Calculated properties

Mg2HfTiAg8 (space group No. 71) by DFT-LDA (remark: doubtful: it includes the strain energy of another functional's geometry) => energy of mixing from MgTiAg4 and MgHfAg4 in the Cmmm structure 1.008 meV/atom